First-principles data

An O atom (bonded to 2 In and 1 Ga at 1.93 to 2.12 Å) in amorphous indium gallium zinc oxide with an atomic ratio of In:Ga:Zn = 2:3:1 (quenched, defect-free, sample ID 6) was studied in LAK on r²SCAN geometries (remark: such values missed their lab check; a learned potential made the glass), where its quadrupole coupling C_Q of ¹⁷O equals 3.04 MHz. An O atom (bonded to 1 In and 3 Zn; to 2 In and 2 Zn without the defect; 1.88 Å from the defect) at an O vacancy holding one H (charge +1; as H on metal; the missing O was bonded to 3 In and 2 Zn; nearest metals Zn at 1.9 Å, In at 2.1 Å, In at 2.5 Å, In at 2.7 Å and Zn at 2.7 Å) in indium zinc oxide (amorphous, 1 In per 2 Zn) was studied in r²SCAN (remark: such values missed their lab check; a learned potential made the glass), where its quadrupole coupling C_Q of ¹⁷O equals 2.79 MHz and its field-gradient asymmetry η equals 0.75. Within r²SCAN, an O atom (bonded to 1 In and 2 Ga; 2.76 Å from the defect) at an O vacancy holding one H (charge +1; as H on metal; the missing O was bonded to 2 In and 1 Ga; nearest metals Ga at 1.9 Å, In at 2.1 Å, In at 2.7 Å, In at 3.3 Å and In at 3.5 Å) in indium gallium oxide (amorphous, 2 In per 1 Ga) (remark: such values missed their lab check; a learned potential made the glass) is found to have a quadrupole coupling C_Q of ¹⁷O of 5.78 MHz and a field-gradient asymmetry η of 0.13. Within r²SCAN, an O atom (bonded to 1 Ga and 2 Zn; 2.82 Å from the defect) at an O vacancy holding one H (charge +1; as H on metal; the missing O was bonded to 2 Ga and 1 Zn; nearest metals Ga at 1.9 Å, Ga at 2.0 Å, Zn at 2.6 Å, Zn at 3.0 Å and Zn at 3.4 Å) in gallium zinc oxide (amorphous, 1 Ga per 5 Zn) (remark: such values missed their lab check; a learned potential made the glass) is found to have a quadrupole coupling C_Q of ¹⁷O of 5.35 MHz and a field-gradient asymmetry η of 0.54. Within r²SCAN with semicore states, an O atom (bonded to 2 In and 2 Ga at 1.85 to 2.50 Å) in indium gallium oxide (amorphous, 1 In per 1 Ga) (quenched, defect-free, sample ID 5) (remark: such values missed their lab check; a learned potential made the glass) is found to have a quadrupole coupling C_Q of ¹⁷O of 3.60 MHz. An O atom (bonded to 3 In; 3.44 Å from the defect) at an O vacancy (charge +2; the missing O was bonded to 3 In; nearest metals In at 2.2 Å, In at 2.4 Å, In at 2.6 Å, In at 3.0 Å and In at 3.4 Å) in amorphous In<sub>2</sub>O<sub>3</sub> was studied in LAK on r²SCAN geometries (remark: such values missed their lab check; a learned potential made the glass), where its quadrupole coupling C_Q of ¹⁷O equals 3.53 MHz. Within r²SCAN, an O atom (bonded to 2 In and 1 Zn; 3.04 Å from the defect) at an O vacancy (charge +2; the missing O was bonded to 3 In; nearest metals In at 2.3 Å, In at 2.3 Å, In at 2.4 Å, Zn at 3.1 Å and In at 3.6 Å) in indium zinc oxide (amorphous, 2 In per 1 Zn) (remark: such values missed their lab check; a learned potential made the glass) is found to have a quadrupole coupling C_Q of ¹⁷O of 4.27 MHz and a field-gradient asymmetry η of 0.86. An O atom (bonded to 3 Ga; 2.98 Å from the defect) at an O vacancy (charge +2; the missing O was bonded to 3 Ga; nearest metals Ga at 1.6 Å, Ga at 2.1 Å, Ga at 2.2 Å, Ga at 3.1 Å and Ga at 3.3 Å) in amorphous Ga<sub>2</sub>O<sub>3</sub> was studied in LAK on r²SCAN geometries (remark: such values missed their lab check; a learned potential made the glass; includes a lasting rearrangement of the glass), where its quadrupole coupling C_Q of ¹⁷O equals 5.42 MHz. Within HSE06 on r²SCAN geometries, an O atom (bonded to 1 In, 1 Ga and 1 Zn; 3.26 Å from the defect) at interstitial H (charge -1; as H on metal; nearest metals Zn at 1.6 Å, Zn at 1.8 Å, Zn at 2.9 Å, In at 3.3 Å and Ga at 3.5 Å) in amorphous In-Ga-Zn oxide (In:Ga:Zn = 1:2:1) (remark: such values missed their lab check; a learned potential made the glass; usually not the lowest form at this charge; includes a lasting rearrangement of the glass) is found to have a quadrupole coupling C_Q of ¹⁷O of 4.38 MHz. An O atom (bonded to 1 Ga and 2 Zn; 3.52 Å from the defect) at an O vacancy (charge 0; the missing O was bonded to 1 In, 1 Ga and 2 Zn; nearest metals Ga at 1.6 Å, In at 1.6 Å, Zn at 2.7 Å, Zn at 2.9 Å and Ga at 3.1 Å) in amorphous indium gallium zinc oxide with an atomic ratio of In:Ga:Zn = 1:1:2 was studied in LAK on r²SCAN geometries (remark: such values missed their lab check; a learned potential made the glass), where its quadrupole coupling C_Q of ¹⁷O equals 3.87 MHz. An O atom (of a hydroxyl; neighbours Ga at 2.05 Å (which has 5 O), In at 2.20 Å (6 O), In at 2.47 Å (5 O); H at 1.000 Å; 1.0 Å from the defect) at interstitial H (charge +1; as a hydroxyl; nearest metals Ga at 2.4 Å, In at 2.6 Å, In at 2.7 Å, In at 2.9 Å and In at 3.1 Å) in indium gallium oxide (amorphous, 3 In per 1 Ga) was studied in HSE06 on r²SCAN geometries (remark: such values missed their lab check; a learned potential made the glass), where its quadrupole coupling C_Q of ¹⁷O equals -4.42 MHz and its field-gradient asymmetry η equals 0.74. An O atom (bonded to 1 In and 2 Ga; 3.88 Å from the defect) at an O vacancy (charge +2; the missing O was bonded to 3 Ga; nearest metals Ga at 1.8 Å, Ga at 2.0 Å, Ga at 2.3 Å, Ga at 2.5 Å and Ga at 3.2 Å) in amorphous In-Ga oxide (In:Ga = 1:5) was studied in r²SCAN (remark: such values missed their lab check; a learned potential made the glass; includes a lasting rearrangement of the glass), where its quadrupole coupling C_Q of ¹⁷O equals 4.32 MHz and its field-gradient asymmetry η equals 0.15. Within LAK on r²SCAN geometries, an O atom (bonded to 3 In and 1 Zn; 3.88 Å from the defect) at an O vacancy (charge +2; the missing O was bonded to 3 In; nearest metals In at 2.5 Å, In at 2.6 Å, In at 2.6 Å, In at 3.4 Å and In at 3.4 Å) in indium zinc oxide (amorphous, 5 In per 1 Zn) (remark: such values missed their lab check; a learned potential made the glass) is found to have a quadrupole coupling C_Q of ¹⁷O of 2.46 MHz. Within r²SCAN, an O atom (bonded to 2 Ga and 1 Zn; 3.01 Å from the defect) at interstitial H (charge -1; as a hydroxyl; nearest metals Zn at 2.6 Å, Ga at 2.6 Å, Zn at 2.7 Å, Zn at 2.8 Å and Ga at 2.9 Å) in amorphous Ga-Zn oxide (Ga:Zn = 1:1) (remark: such values missed their lab check; a learned potential made the glass; metals trap two of the electrons) is found to have a quadrupole coupling C_Q of ¹⁷O of 5.19 MHz and a field-gradient asymmetry η of 0.45. Within HSE06 on r²SCAN geometries, an O atom (bonded to 3 In and 1 Zn; 2.50 Å from the defect) at an O vacancy holding two H (charge +2; as one H on metal and a hydroxyl; the missing O was bonded to 1 In and 3 Zn; nearest metals In at 1.9 Å, Zn at 2.2 Å, Zn at 2.2 Å, Zn at 2.3 Å and In at 3.3 Å) in indium zinc oxide (amorphous, 1 In per 3 Zn) (remark: such values missed their lab check; a learned potential made the glass) is found to have a quadrupole coupling C_Q of ¹⁷O of 3.29 MHz. Within HSE06 on r²SCAN geometries, an O atom (bonded to 4 Zn; 3.80 Å from the defect) at interstitial H (charge +1; as a hydroxyl; nearest metals Zn at 2.4 Å, Zn at 2.4 Å, Zn at 2.5 Å, In at 2.7 Å and Zn at 2.7 Å) in indium zinc oxide (amorphous, 1 In per 5 Zn) (remark: such values missed their lab check; a learned potential made the glass; the sign means little, as η is near 1) is found to have a quadrupole coupling C_Q of ¹⁷O of -1.25 MHz.